Calculated properties

formula; case; theory; remark; total EI cross section (200 eV) [Å²]; total EI cross section (500 eV) [Å²]; total EI cross section (1000 eV) [Å²]
gaseous SiF3(NCO); name: trifluoro(isocyanato)silane; binary-encounter-Bethe (BEB) theory on G0W0 levels//ωB97X-D3(BJ); not checked against measurements; 8.69; 5.63; 3.56
gaseous BF2(OH); name: difluoro(hydroxy)borane; binary-encounter-Bethe (BEB) theory on G0W0 levels//ωB97X-D3(BJ); not checked against measurements; 5.04; 3.32; 2.11
gaseous SnCl2(OH)2; name: dichlorodihydroxotin; binary-encounter-Bethe (BEB) theory on G0W0 levels//ωB97X-D3(BJ); not checked against measurements; 10.6; 6.26; 3.80
gaseous CuF2; name: copper difluoride; binary-encounter-Bethe (BEB) theory on G0W0 levels//ωB97X-D3(BJ); not checked against measurements; 5.41; 3.85; 2.56
gaseous TeO3; name: tellurium trioxide; binary-encounter-Bethe (BEB) theory on G0W0 levels//ωB97X-D3(BJ); not checked against measurements; 7.06; 4.35; 2.69
gaseous HfF4(OH2); name: aquatetrafluorohafnium; binary-encounter-Bethe (BEB) theory on G0W0 levels//ωB97X-D3(BJ); not checked against measurements; 9.79; 6.43; 4.08
gaseous SF4; name: sulfur tetrafluoride; binary-encounter-Bethe (BEB) theory on G0W0 levels//ωB97X-D3(BJ); not checked against measurements; 6.80; 4.52; 2.88
gaseous CoOF; name: fluorooxocobalt; binary-encounter-Bethe (BEB) theory on G0W0 levels//ωB97X-D3(BJ); not checked against measurements; 5.79; 3.97; 2.58